Computed values

compound & symmetry & method & bulk modulus [GPa] \\
\hline
Mg$_2$OS & Pmmn, no. 59 & r2SCAN meta-GGA & 100 \\